First-principles data

At the DFT-LDA level, 12.5% Ge-substituted polar orthorhombic ZrO₂ (space group Pca21), clustered dopant configuration (no applied stress or strain, modeled with a Zr₂₈Ge₄O₆₄ cell) (remark: not checked against measurements) shows an a-axis length of 5.243 Å, a lattice constant b of 4.965 Å and a c of 5.000 Å.
According to DFT-LDA, BaTiO₃ perovskite (2 Ga_Ti + 1 O vacancy per 8 f.u.) (lowest-energy configuration found, zero stress, space group P4mm, pseudocubic axes with a ≤ b ≤ c) (remark: not checked against measurements) has a unit-cell dimension a of 3.911 Å, a lattice parameter b of 3.911 Å, a lattice constant c of 4.011 Å, a V/f.u. of 61.36 Å3 and an average bond angle at the anions bridging octahedra of 174.1 deg.
At the r2SCAN meta-GGA level, layered hexagonal (held flat) ZnO with uncompensated vacancies on 4.17% of the O sites (no applied stress or strain, modeled with a Zn₄₈O₄₆ cell) (remark: not checked against measurements) shows an a-axis length of 3.392 Å and a c of 4.494 Å.
According to DFT-LDA, w-ZnO:Cd with Cd at 4.17% of cation sites (stress-free, Zn₄₆Cd₂O₄₈ SQS supercell, one configuration) (remark: not checked against measurements) has an a-axis length of 3.202 Å and a c of 5.173 Å.
According to r2SCAN+rVV10, rutile-type TiO₂ with 1 Ta on the Ti sublattice and 1 N on the O sublattice per 16-formula-unit cell (space group Cm, lowest-energy configuration sampled, fully relaxed at zero pressure, a ≤ b in the parent rutile frame) (remark: not checked against measurements) has a unit-cell dimension a of 4.599 Å, a lattice parameter b of 4.599 Å, a lattice constant c of 2.964 Å, a V/f.u. of 31.34 Å3 and a largest absolute difference between a cell angle and 90° of 0.1 deg.
According to r2SCAN+rVV10, polar orthorhombic (Pca21) HfO2 with La on 6.25% of the cation sites and F on 3.12% of the anion sites (stress-free, one quasi-random Hf30La2O62F2 cell) (remark: not checked against measurements) has an a-axis length of 5.270 Å, a lattice constant b of 5.063 Å and a c of 5.092 Å.
At the GGA-PBEsol level, layered hexagonal (held flat) AlN with Lu on 8.33% of the cation sites (clamped to the wurtzite phase's (0001) plane at 0% biaxial strain, one quasi-random Al44Lu4N48 cell) (remark: not checked against measurements) shows an a-axis length of 3.165 Å and a c of 4.469 Å.
According to GGA-PBEsol, w-GaN:Sc with Sc at 8.33% of cation sites (stress-free, Ga₄₄Sc₄N₄₈ SQS supercell, one configuration) has an a-axis length of 3.210 Å and a c of 5.197 Å.
At the r2SCAN+rVV10 level, a rutile (001) TiO₂/GeO₂ SL (7/1 cation-plane stacking, stress-free, C2/m symmetry, parent rutile axes (a ≤ b)) (remark: not checked against measurements) shows a unit-cell dimension a of 4.564 Å, a lattice parameter b of 4.564 Å, a lattice constant c of 2.944 Å, a V/f.u. of 30.66 Å3 and a largest absolute difference between a cell angle and 90° of 0.1 deg.
At the GGA-PBEsol level, polar orthorhombic (Pca21) ZrO2 with N on 3.12% of the anion sites and H on 3.12% of the anion sites (stress-free, Zr32O60N2H2 cell) (remark: not checked against measurements) shows an a-axis length of 5.250 Å, a lattice constant b of 5.051 Å and a c of 5.085 Å.
According to DFT-LDA, the polar Pca2₁ phase of ZrO₂ with 3.12 cat.% Sr and compensating vacancies on 1.56% of O sites ((001) film, in-plane biaxial strain +3%, a single quasi-random Zr₃₁SrO₆₃ configuration) (remark: not checked against measurements) has an a-axis length of 5.379 Å, a lattice constant b of 5.172 Å and a c of 4.958 Å.
According to DFT-LDA, NaCl-type AlN with Ga substituting 8.33% of the cations (stress-free, Al₄₄Ga₄N₄₈ SQS supercell, one configuration) has an a-axis length of 4.027 Å.
At the GGA-PBEsol level, polar o-ZrO₂ co-doped on the cation sublattice with Y (3.12%) and Nb (3.12%) (stress-free, Zr₃₀YNbO₆₄ SQS supercell, one configuration) (remark: not checked against measurements) shows an a-axis length of 5.260 Å, a lattice constant b of 5.054 Å and a c of 5.075 Å.
According to DFT-LDA, layered hexagonal Al₀.₆₇Sc₀.₃₃N held planar, containing substitutional oxygen on 6.25% of anion sites compensated by vacancies on 2.08% of cation sites (stress-free, Al₃₁Sc₁₆N₄₅O₃ SQS supercell, one configuration) (remark: not checked against measurements) has an a-axis length of 3.406 Å and a c of 4.228 Å.
At the r2SCAN meta-GGA level, orthorhombic Pca2₁ Hf₀.₅Zr₀.₅O₂ ((001) film, in-plane biaxial strain +3%, a single quasi-random Hf₁₆Zr₁₆O₆₄ configuration) (remark: not checked against measurements) shows an a-axis length of 5.425 Å, a lattice constant b of 5.202 Å and a c of 5.004 Å.
According to r2SCAN meta-GGA, the polar Pca2₁ phase of HfO₂ with 6.25 cat.% Y and compensating vacancies on 1.56% of O sites ((001) film, in-plane biaxial strain -3%, a single quasi-random Hf₃₀Y₂O₆₃ configuration) (remark: not checked against measurements) has an a-axis length of 5.103 Å, a lattice constant b of 4.894 Å and a c of 5.192 Å.
At the GGA-PBEsol level, oxygen-deficient Y-doped rutile TiO₂ (2 Ti-site Y and 1 O vacancy in 24 f.u.) (lowest-energy arrangement identified, zero stress, space group P1, ideal rutile cell setting with a ≤ b) (remark: not checked against measurements; the rutile cell can't hold a distortion that may lower it) shows a unit-cell dimension a of 4.650 Å, a lattice parameter b of 4.665 Å, a lattice constant c of 2.999 Å, a V/f.u. of 32.50 Å3 and a largest absolute difference between a cell angle and 90° of 2.6 deg.
According to r2SCAN+rVV10, polar o-ZrO₂ co-doped on the cation sublattice with Ca (3.12%) and Ta (6.25%) (stress-free, Zr₂₉Ta₂CaO₆₄ SQS supercell, one configuration) (remark: not checked against measurements) has an a-axis length of 5.269 Å, a lattice constant b of 5.056 Å and a c of 5.082 Å.
According to r2SCAN meta-GGA, wurtzite AlN with Mg on 12.5% of the cation sites and Sn on 12.5% of the cation sites (stress-free, one quasi-random Al36Mg6Sn6N48 cell) (remark: not checked against measurements) has an a-axis length of 3.189 Å and a c of 5.094 Å.
According to GGA-PBEsol, SrTiO₃ in its perovskite form ((001) film clamped to the lattice of SrNbO3, space group Ima2, pseudocubic axes a ≤ b) (remark: not checked against measurements) has a unit-cell dimension a of 4.009 Å, a lattice parameter b of 4.009 Å, a lattice constant c of 3.806 Å, a V/f.u. of 61.17 Å3 and an average bond angle at the anions bridging octahedra of 166.4 deg.
According to r2SCAN+rVV10, w-Ga₀.₇₅Sc₀.₂₅N:In with In at 8.33% of cation sites (stress-free, Ga₃₂Sc₁₂In₄N₄₈ SQS supercell, one configuration) (remark: not checked against measurements) has an a-axis length of 3.295 Å and a c of 5.239 Å.
According to GGA-PBEsol, rock salt AlN with Lu on 50% of the cation sites (stress-free, one quasi-random Al24Lu24N48 cell) (remark: not checked against measurements) has an a-axis length of 4.450 Å.
According to r2SCAN meta-GGA, a random zinc-blende Al0.5In0.5As alloy has a cell parameter a of 5.888 Å, a mean Al-As bond distance of 2.477 Å and a mean As-In bond distance of 2.628 Å.
According to r2SCAN meta-GGA, tetragonal LaIr₂B₂C (I4/mmm) has a unit cell dimension a of 3.876 Å and a lattice constant c of 10.483 Å.